- Si, substitutional Sn atom adjacent to a substitutional Se atom (Sn_Si–Se_Si), charge +1, spin 1/2, about C3v symmetry, nucleus: Sn with 3 Si at 2.52 Å and 1 Se at 2.71 Å, part of the defect, 4.15 Å from the atom with the most spin: PBEsol on HSE06 geometries (remark: probably depends on the cell's size) atomic spin population (Voronoi partitioning) 0.054 electrons